First-principles data

| crystal | space group | case | method | volume [Å³ per atom] |
|---|---|---|---|---|
| Sn$_2$Si$_2$CGe$_3$ | Amm2, no. 38 | at a pressure of 8 GPa | HSE12 | 19.6 |